Crystal & Space group & Functional & Result \\
\hline
La₃Pd₄Sb₄ & Immm, No. 71 & r2SCAN meta-GGA & free-carrier plasma energy without interband screening 2.38 eV; minimum Drude plasma frequency over polarization directions 1.46 eV; lowest-energy plasmon 12.85 eV; percentage of solar radiation absorbed by an opaque slab 53 %; T_vis of a 10 nm film 34 %; width of the energy range where the principal components of Re ε differ in sign 0.00 eV \\
Pt₂IrS₆ & C2/m, No. 12 & r2SCAN+rVV10 & free-carrier plasma energy without interband screening 1.78 eV; minimum Drude plasma frequency over polarization directions 1.13 eV; lowest-energy plasmon 21.95 eV; percentage of solar radiation absorbed by an opaque slab 64 %; T_vis of a 10 nm film 38 %; width of the energy range where the principal components of Re ε differ in sign 0.00 eV \\
Pt₆AuAl & P4/mmm, No. 123 & r2SCAN meta-GGA & free-carrier plasma energy without interband screening 5.77 eV; minimum Drude plasma frequency over polarization directions 5.36 eV; plasmonic figure of merit −ε′/ε″ at 633 nm 0.43; percentage of solar radiation absorbed by an opaque slab 30 %; T_vis of a 10 nm film 20 %; width of the energy range where the principal components of Re ε differ in sign 0.00 eV \\
YbNiCu₄ & F-43m, No. 216 & r2SCAN meta-GGA & free-carrier plasma energy without interband screening 3.70 eV; lowest-energy plasmon 10.36 eV; plasmonic figure of merit −ε′/ε″ at 633 nm 0.55; percentage of solar radiation absorbed by an opaque slab 34 %; T_vis of a 10 nm film 26 %; mean imaginary part of the interband dielectric function from 800 to 2500 nm 50 \\
ZrMoFe₄ & F-43m, No. 216 & r2SCAN meta-GGA & free-carrier plasma energy without interband screening 3.05 eV; lowest-energy plasmon 9.19 eV; plasmonic figure of merit −ε′/ε″ at 633 nm 0.05; percentage of solar radiation absorbed by an opaque slab 38 %; T_vis of a 10 nm film 15 %; mean imaginary part of the interband dielectric function from 800 to 2500 nm 50 \\
BaCu₂Sn₂ & I4/mmm, No. 139 & r2SCAN meta-GGA & free-carrier plasma energy without interband screening 5.13 eV; minimum Drude plasma frequency over polarization directions 4.94 eV; lowest-energy plasmon 12.14 eV; percentage of solar radiation absorbed by an opaque slab 46 %; T_vis of a 10 nm film 29 %; width of the energy range where the principal components of Re ε differ in sign 0.00 eV \\
DyCuSi & P63/mmc & r2SCAN meta-GGA & free-carrier plasma energy without interband screening 2.94 eV; minimum Drude plasma frequency over polarization directions 2.09 eV; lowest-energy plasmon 15.29 eV; plasmonic figure of merit −ε′/ε″ at 633 nm 0.58; percentage of solar radiation absorbed by an opaque slab 46 %; T_vis of a 10 nm film 43 % \\
Pt2Zn11 & I-43m & r2SCAN meta-GGA & free-carrier plasma energy without interband screening 4.70 eV; lowest-energy plasmon 13.98 eV; plasmonic figure of merit −ε′/ε″ at 633 nm 0.13; percentage of solar radiation absorbed by an opaque slab 36 %; T_vis of a 10 nm film 11 %; mean imaginary part of the interband dielectric function from 800 to 2500 nm 30 \\